First-principles data

Compound; Space group; Theory; Remark; E_form [eV per atom]
LaCeCu2Ge2; P-6m2; DFT (LDA); -; -0.6
Ta2PtSiGe; I4/m; optB88-vdW; doubtful: it includes the strain energy of another functional's geometry; -0.3
NiCoB2; Pmc2_1, No. 26; DFT-r2SCAN; doubtful: it includes the strain energy of another functional's geometry; -0.3
Al3Na4Ge; Pmm2, No. 25; MS0; doubtful: it includes the strain energy of another functional's geometry; 0.1
Mg2NF; Fd-3m, No. 227; DFT-PBEsol; -; -1.8
In5P2Sb3; Immm; DFT-PBEsol; -; 0.0
Nb2HfCaO8; I-4m2, No. 119; DFT-HSE06; -; -3.0
RhCuZrMg; P-42m, No. 111; DFT-PBEsol; -; -0.4
ordered Ga0.5Al0.5N; P6_3mc, No. 186; r2SCAN+D3(BJ); -; -0.9
MoNb3Hf2C4; P3m1, No. 156; rMS-RPBEl; -; -0.4
Zr2NiAu3; P4mm; DFT-r2SCAN; -; -0.6
LiGe2P3; Cc; DFT-PBEsol; -; -0.2
Sb4SiSe8; F-43m, No. 216; DFT-PBEsol; -; -0.3
GaCuSTe; Cc, No. 9; DFT-PBEsol; -; -0.4
Co3Ni2Si5; C2/m; DFT-PBEsol; -; -0.5
L12-ordered Pt3Co; -; AM05; -; -0.1
Ga2ZnRh2La3; Imm2, No. 44; DFT-PBEsol; -; -0.6
PtPd2Cu; P4/mmm; PET-MAD-S 1.6 (machine-learned potential); -; -0.1
SiAl2C; R-3m, No. 166; RPA@r2SCAN; -; 0.0
C16H12O2S9; P-1, No. 2; DFT (LDA); doubtful: it includes the strain energy of another functional's geometry; -0.1
ScZnCuSe3; Cm, No. 8; DFT-PBEsol; -; -0.8
Ge3C2; I-4m2; DFT-r2SCAN; doubtful: it includes the strain energy of another functional's geometry; 0.9
Ga5In2PSb6; R3m, No. 160; DFT (LDA); doubtful: it includes the strain energy of another functional's geometry; -0.1
Li4Au; I4/m, No. 87; DFT-r2SCAN; -; -0.3